First-principles data

formula	symmetry	theory	net magnetic moment μ [Bohr magnetons per atom]
Ge7 Os3	Im-3m	r2SCAN	0.00
YMn15Ni16	Fm-3m	r2SCAN	2.27